First-principles data

Formula  System  Theory  Remark  O 1s XPS binding energy shift vs. the mean over O atoms in the defect-free film [eV]
InGaZnO₄ (amorphous)  O atom (neighbours Zn at 1.87 Å (which has 4 O), Zn at 1.92 Å (4 O), Zn at 1.94 Å (4 O), Zn at 2.14 Å (5 O); 2.47 Å from the defect) at interstitial H (charge -1; as H on metal; nearest metals Zn at 1.7 Å, Zn at 1.7 Å, Zn at 2.6 Å, Zn at 2.8 Å and Zn at 3.3 Å)  r²SCAN ΔSCF  not checked against measurements; a learned potential made the glass; usually not the lowest form at this charge; includes a lasting rearrangement of the glass; without the cell's charged background, about 0.2 eV higher per unit of positive charge  -0.64